| Compound | Space group | Theory | m_e* [m_e] |
|---|---|---|---|
| C6H8B2O4 | P-1, No. 2 | r2SCAN+rVV10 | 1.40 |
| Rb2ThMo3O12 | C2/c, No. 15 | DFT-r2SCAN | 7.10 |
| RbLiCaBr4 | P21/m | r2SCAN+rVV10 | 0.41 |
| SrMg2V2O8 | I4_1cd, No. 110 | DFT-r2SCAN | 12.00 |
| Tl4PuSe4 | C2/m, No. 12 | r2SCAN+rVV10 | 6.70 |
| CaAg2SiF8 | P2/m | DFT-r2SCAN | 0.65 |
| C20H14I2N4O2 | P-1, No. 2 | r2SCAN+rVV10 | 2.80 |
| AgPtF4 | I4/mcm, No. 140 | DFT-r2SCAN | 4.90 |
| MnSnF6 | R-3, No. 148 | r2SCAN+U | 0.63 |
| AuGeTeO6 | C2/c, No. 15 | DFT-r2SCAN | 2.50 |
| MgGe2O5 | P-1, No. 2 | DFT-r2SCAN | 0.35 |
| C28H40N2 | P-1, No. 2 | r2SCAN+rVV10 | 43.00 |
| RbCO2N4 | C2/c, No. 15 | DFT-r2SCAN | 7.00 |
| C30H26F8N4O2 | P-1 | r2SCAN+rVV10 | 11.00 |
| NaNbO2F2 | P21/c | DFT-r2SCAN | 2.70 |
| RbCoBr2F | P2_1/m, No. 11 | r2SCAN+U+rVV10 | 22.00 |
| Na6MoBr12 | R-3, No. 148 | r2SCAN+rVV10 | 11.00 |
| Rb3Tl3CdBr8 | R-3m, No. 166 | r2SCAN+rVV10 | 0.91 |
| Cu2ZnSnS4 | I-4 | DFT-r2SCAN | 0.14 |
| Ba2PbPuO6 | Fm-3m, No. 225 | DFT-r2SCAN | 1.90 |
| TeO3 (tellurium trioxide) | R-3c, No. 167 | DFT-r2SCAN | 0.56 |
| Hf2Ni2AlBi | I-42d, No. 122 | DFT-r2SCAN | 0.59 |
| CsMg3ZnAs3 | Pmm2 | r2SCAN+rVV10 | 0.36 |
| orthorhombic Y(CO3)(OH) | - | DFT-r2SCAN | 5.20 |
| FeAlH3 | Cmcm, No. 63 | r2SCAN+rVV10 | 0.81 |
| Er2ZrS5 | Pnma, No. 62 | DFT-r2SCAN | 0.89 |
| Pm2TbYN4 | P2/m, No. 10 | DFT-r2SCAN | 0.17 |
| CuCoV4O12 | P1, No. 1 | r2SCAN+U | 19.00 |
| Ba2PtSnO6 | R-3m, No. 166 | DFT-r2SCAN | 0.87 |
| KLiPuCl5 | C2/c, No. 15 | r2SCAN+rVV10 | 23.00 |
| Ca3MgO4 | Pmmm, No. 47 | DFT-r2SCAN | 0.67 |
| Rb5TlI6 | C2/m | r2SCAN+rVV10 | 1.10 |